| formula | space group | case | method | remark | result |
|---|---|---|---|---|---|
| RuO₄ + 4/3 SiH₄ → Ru + 4/3 SiO + 8/3 H₂O (solid Ru, all other species gaseous) | - | - | rev-vdW-DF2 | this method missed its lab check, putting depositions too far uphill | electronic contribution to the reaction energy -4.66 eV; free energy change of the reaction at 200 °C, 1 bar of each gas -5.57 eV; free energy change of the reaction at 300 °C, 1 bar of each gas -5.84 eV; free energy change of the reaction at 400 °C, 1 bar of each gas -6.10 eV |
| reaction Pt(CH3)2(cod)* → Pt(CH2)(CH3)(cod)* + H* on Pt(111) | - | cod: 1,5-cyclooctadiene | optB88-vdW//rev-vdW-DF2 | the same calculation in rev-vdW-DF2 missed its lab check; it probably has a faster way to split | intrinsic activation energy of the surface step, from the adsorbed reactant 0.88 eV; energy of the activated complex relative to the reactant in the gas phase -1.30 eV |
| Ge(001)-(2×1):Cl surface, apart from the reacting sites | - | reaction Br* + H* → HBr(g) (recombinative desorption) at the two atoms of one dimer (Ge-Br and Ge-H), surface cell area 2.56 nm² | transition-state theory on HSE06-D3(BJ)//r2SCAN+rVV10 | r2SCAN+rVV10 missed its lab check on barriers; the products lie above the transition state | log k (base 10, s⁻¹), 300 °C -0.4; log k (base 10, s⁻¹), 400 °C 1.6; log k (base 10, s⁻¹), 500 °C 3.1 |
| hydrolytic Si–F scission in Si(OH)₃-F by H₃O⁺ under acidic aqueous conditions | - | 1 explicit waters beyond the reactants, c(etchant) = 1 mol/L, associative | LC-ωPBE-D3(BJ)/SMD//B3LYP-D4 | this method missed its lab check; with so few waters the barrier may be far off | Gibbs free energy of activation ΔG‡ at 25 °C for the greatest climb from the reactants or any previously reached minimum 114.3 kJ/mol; log10 of the per-bond transition state theory rate in s⁻¹ at 25 °C in 1 M etchant -7.2 |
| Si(110), with one H on each top Si atom | - | etch step Br2(g) → Br (held as an anion, near the surface but with no covalent bond to it) + Br (on a further Si and its neighbour Si), with the surface's Si-Si parted (the first reaction of Br2 near the Si-Si chain bond of (*Si)(*SiH)2SiBr), 1.25 nm² cell | HSE06-D3(BJ)//r2SCAN+rVV10 with a ωB97M-V cluster correction | not checked against measurements | E_ads of the reactant (negative if bound) -0.33 eV; reaction energy from separated reactants to product 0.37 eV |
| amorphous InGaZnO4 of low density (5.53 g/cm³) | - | O atom (of a hydroxyl; neighbours In at 2.09 Å (which has 5 O), In at 2.18 Å (5 O); H at 0.968 Å; 0.97 Å from the defect) at interstitial H (charge +1; as a hydroxyl; nearest metals In at 2.5 Å, In at 2.6 Å, Ga at 2.9 Å, In at 3.2 Å and In at 3.5 Å) | DFT (r2SCAN) | not checked against measurements; a learned potential made the glass; without the cell's charged background, about 0.2 eV higher per unit of positive charge; with the core hole its sign may differ | O 1s XPS binding energy shift (initial-state approximation) referenced to the mean of all O sites in the defect-free film 0.93 eV; change in the atom's initial-state O 1s binding energy on introducing the defect 1.57 eV |
| zinc-blende silicon carbide | - | B_{C}–B_{Si}, 3C polytype, charge +1, spin 1/2, about Cs symmetry, nucleus: C with 4 Si at 1.88 to 1.89 Å, 6.16 Å from the atom with the most spin, mean of 2 alike | r2SCAN on HSE06 geometries | probably depends on the cell's size; in a test radical the isotropic part was over 25% off the all-electron value | carbon-13 contact hyperfine coupling 4.13 MHz; ¹³C anisotropic hyperfine parameter b (A∥ = a + 2b) 2.48 MHz |
| substrate-free 1L 2H-MoTe₂ with one Mg adatom | - | - | r2SCAN+rVV10 + spin-orbit coupling | such values missed their lab check | transition level ε(+1/0) measured from the VBM 0.46 eV; transition level ε(+1/0) measured down from the CBM 0.58 eV; position of the +1/0 defect transition level relative to E_vac -4.49 eV; transition level ε(0/−1) measured from the VBM 1.33 eV; transition level ε(0/−1) measured down from the CBM -0.29 eV; position of the 0/-1 defect transition level relative to E_vac -3.61 eV |
| monoclinic zirconia | P2₁/c, No. 14 | Ni_{Zr}, charge -2, spin 1, about C1 symmetry, nucleus: O with 2 Zr at 2.00 to 2.03 Å and 1 Ni at 2.04 Å, 2.04 Å from the atom with the most spin | hybrid DFT (HSE06) | - | ¹⁷O A-tensor eigenvalue of smallest magnitude -14.1 MHz; ¹⁷O principal hyperfine coupling constant (middle by magnitude) -14.5 MHz; ¹⁷O HFC principal value A_ii (greatest in magnitude) -30.6 MHz; core-polarisation term of the isotropic ¹⁷O HFCC 3.66 MHz |
| monoclinic hafnium oxide | - | N_{O}–Nb_{Hf}, energetically preferred configuration in each charge state | DFT (r2SCAN) | the pair may not be bound; the supercell may bias an open shell's anisotropy; not checked against measurements | lowest principal elastic dipole moment at charge -2 and E_F = E_v (positive sign: defect expands the lattice) 2.5 eV; middle of the three eigenvalues of the elastic dipole P, charge state q = -2, Fermi level pinned at the VBM, P > 0 for expansion 4.0 eV; maximum eigenvalue of the elastic dipole tensor P_ij for q = -2 and E_F = E_VBM (positive = expansive) 13.2 eV |
| F/Si₀.₅Ge₀.₅(100)-(2×1) at a coverage of one F on each dimer atom | - | etch step (*Ge)(*Si)GeF2 + HF(g) → (*Si)GeF3 + *GeH (HF breaking the Ge-Ge back bond; once the site has reacted with 1 F2), at the Ge (initially F 1.72/1.78 Å, Si 2.40 Å, Ge 2.43 Å) where the 2.43 Å bond breaks, 1.22 nm² cell area | transition-state theory on rev-vdW-DF2//r2SCAN+rVV10 | r2SCAN+rVV10 missed its lab check on barriers; one random arrangement of the alloy | common logarithm of the rate in s⁻¹ per empty site for crossing the barrier from the gas at 1 Torr and 25 °C -20.3; common logarithm of the rate in s⁻¹ per empty site for crossing the barrier from the gas at 1 Torr and 250 °C -10.4; common logarithm of the rate in s⁻¹ per empty site for crossing the barrier from the gas at 1 Torr and 600 °C -5.1; log10 of the rate constant in s⁻¹ for passage from the adsorbed state through the TS at 25 °C -17.8; log10 of the rate constant in s⁻¹ for passage from the adsorbed state through the TS at 250 °C -4.9; log10 of the rate constant in s⁻¹ for passage from the adsorbed state through the TS at 600 °C 2.1 |
| reconstructed, unterminated β-Si₃N₄(0001) slab | - | one impact of a neutral 25 eV Br atom, normal incidence, aim offset 0.1 Å from the highest Si atom, miss distances 0.10 Å from Si 0.6 Å under the top and 1.66 Å from N at the top, slab 0 K | r2SCAN+rVV10 on r2SCAN geometries | not checked against measurements; one trajectory, not a mean; too near zero to tell its sign | residual energy change of the relaxed slab with the Br and everything it emitted, at rest, versus the pristine slab and the isolated projectile -0.61 eV |
| F-terminated α-quartz SiO₂(0001) (9.7 F/nm²) | - | etch step (*O)2SiF2 + H(g) → (*O)SiHF2 + *O• (H• breaking the Si-O back bond, from the Si side), 1.44 nm² supercell | transition-state theory on HSE06-D3(BJ)//r2SCAN+rVV10 | this method missed its lab check on barriers; a lower path may exist; semilocal DFT tends to lower or remove radicals' barriers | common logarithm of the rate in s⁻¹ per empty site for crossing the barrier from the gas at 1 Torr and 25 °C -38.0; common logarithm of the rate in s⁻¹ per empty site for crossing the barrier from the gas at 1 Torr and 250 °C -19.3; common logarithm of the rate in s⁻¹ per empty site for crossing the barrier from the gas at 1 Torr and 600 °C -9.4 |
| hydroxylated ZnO(0001) (wurtzite) with 5.6 μ-OH per nm² | - | reaction O-H* + SiCl4 → O-SiCl3* + HCl (first ligand exchange), 1.08 nm² surface cell | r2SCAN+rVV10 | the polar slab has an unscreened field; the saddle covers only part of the step; charges from the smooth valence density | transition-state Bader charge of the reacting hydrogen atom 0.65 e; transition-state Bader charge of the reacting silicon atom 2.95 e; transition-state Bader charge of the reacting chlorine atom -0.73 e |
| amorphous In-Ga-Zn oxide (In:Ga:Zn = 3:2:1) | - | O atom (bonded to 2 In and 1 Ga; 3.41 Å from the defect) at an O vacancy (charge +2; the missing O was bonded to 1 In, 1 Ga and 1 Zn; nearest metals In at 2.2 Å, Ga at 2.5 Å, Zn at 2.7 Å, Zn at 2.7 Å and In at 3.5 Å) | DFT (r2SCAN) | not checked against measurements; a learned potential made the glass; without the cell's charged background, about 0.2 eV higher per unit of positive charge; with the core hole its sign may differ | O 1s XPS binding energy shift (initial-state approximation) referenced to the mean of all O sites in the defect-free film 0.17 eV; change in the atom's initial-state O 1s binding energy on introducing the defect 0.14 eV |
| hexagonal germanium dioxide | - | Al_{Ge}–Y_{Ge}, charge -1, spin 1/2, about C1 symmetry, nucleus: O with 1 Al at 1.81 Å and 1 Y at 2.22 Å, with the most spin | r2SCAN on HSE06 geometries | - | C_Q(¹⁷O) -14.9 MHz; Voronoi spin population of the atom 0.838 electrons |